Simulation summary

zinc-blende Si0.5Ge0.5(110) surface, 11.8 Å film with H-terminated surfaces by SevenNet-0 (machine-learned potential) => surface formation energy with respect to the bulk and H2 molecules 0.138 J/m²
3C-carborundum(110) surface in No. 216, 12.4 Å film with H-terminated surfaces by DFT (LDA) (remark: doubtful: it includes the strain energy of another functional's geometry) => surface formation energy with respect to the bulk and H2 molecules -0.180 J/m²
germanium (Ge), (111) surface, 16.4 Å film with H-terminated surfaces by DFT-PBE => surface formation energy with respect to the bulk and H2 molecules 0.311 J/m²